K2Li8NbO10Ta (P1, no. 1)
functional: DFT-PBEsol
average bond length from Ta to its 5 closest atoms: 1.970 Å